{"compound": "hexagonal O5 Ti1 Zn4", "space_group": "P-6m2, No. 187", "method": "r2SCAN+U", "volume [Å³/atom]": 12.3}